[HSE06 hybrid DFT] monoclinic C₄GeSi₄Ta [Cm]: theoretical VBM–CBM gap = 0.00 eV
[HSE06 hybrid DFT] trigonal SSe₅Sn₂W [P3m1]: theoretical VBM–CBM gap = 0.00 eV
[GGA-PBEsol] tetragonal AuPt₂Ru [P4/mmm]: theoretical VBM–CBM gap = 0.00 eV
[r²SCAN+D3(BJ)-ATM] cubic ordered Zr₀.₇₅Ti₀.₂₅O₂ [P-43m]: theoretical VBM–CBM gap = 3.93 eV
[PBEsol+DMFT] orthorhombic C₄NbTaW₂ [Pmmm], in the unit cell of Ti₂TaNbC₄: theoretical VBM–CBM gap = 0.00 eV
[HSE06 hybrid DFT] NiGaO3 [P63/mmc], +1% biaxial strain in the (11-20) plane, other dimensions held (remark: doubtful): theoretical VBM–CBM gap = 1.37 eV
[DFT-LDA] monoclinic AlGaInSb₃ [Cm] (remark: doubtful: the gap is so narrow that the bands may be crossed or inverted): theoretical VBM–CBM gap = 0.12 eV
[HISS] trigonal AgIrS₂ [P-3m1]: theoretical VBM–CBM gap = 1.96 eV
[HSE06+D3(BJ)] trigonal MoS₃TaTe [P3m1], -1% isotropic strain within the (0001) plane: theoretical VBM–CBM gap = 0.00 eV
[mBJ] tetragonal BaO₆Pb₂Zr [P4mm]: theoretical VBM–CBM gap = 0.98 eV
[HSE06 hybrid DFT] orthorhombic ordered ZnS₀.₆Te₀.₄ [Imm2]: theoretical VBM–CBM gap = 1.74 eV
[GGA-PBEsol] trigonal AgS₂Sc [P-3m1], in the unit cell of ScAgSe₂: theoretical VBM–CBM gap = 1.12 eV
[GGA-PBEsol] monoclinic Ag₁₀InSn [C2/m]: theoretical VBM–CBM gap = 0.00 eV
[HSE12s] orthorhombic KRbS [Pnma]: theoretical VBM–CBM gap = 3.28 eV
[HSE06+D3(BJ)] monoclinic Br₃ClGe₂Sc₄ [Cm], in the unit cell of Y₄Ge₂Br₃Cl: theoretical VBM–CBM gap = 0.87 eV
[HSE06 hybrid DFT] tetragonal HfPd₃Zn₂ [P4/mmm], in the unit cell of NbPd₃Zn₂: theoretical VBM–CBM gap = 0.00 eV
[vdW-DF3-opt2] tetragonal HfNbO₄ [I-4m2], 12 GPa: theoretical VBM–CBM gap = 0.00 eV
[rev-vdW-DF2] CdI2-type hafnium disulfide, applied [1-100]–[11-20] shear of +1.2%: theoretical VBM–CBM gap = 0.96 eV; vs experiment: HfS2 (P-3m1): band gap 1.96 eV (n-type)
[HISS] rhombohedral Al₇As₆P [R3m]: theoretical VBM–CBM gap = 2.36 eV
[optPBE-vdW] cubic Ti₂VW [Fm-3m]: theoretical VBM–CBM gap = 0.00 eV
[HSE03] orthorhombic B₂CoIr₂Sc [Cccm], -2% isotropic strain within the (010) plane: theoretical VBM–CBM gap = 0.00 eV
[r²SCAN+SOC] In4GaP4Sb [Imm2], at 1.5 GPa: theoretical VBM–CBM gap = 0.45 eV
[HSE06 hybrid DFT] orthorhombic Hf₂Si₆Ta [C222]: theoretical VBM–CBM gap = 0.00 eV
[r2SCAN meta-GGA] orthorhombic CdPb₃Te₄ [Pmmm], -1% isotropic strain within the (001) plane: theoretical VBM–CBM gap = 0.00 eV